DFT results

According to DD-PBE0 on HSE06 geometries, the Zr_Hf-N_i complex in baddeleyite-type hafnium oxide (charge +2, spin 1/2, about C1 symmetry, nucleus: Hf with 7 O at 2.03 to 2.26 Å and 1 N at 2.93 Å, 2.93 Å from the atom with the most spin) has an atomic spin population (Voronoi partitioning) of 0.007 electrons.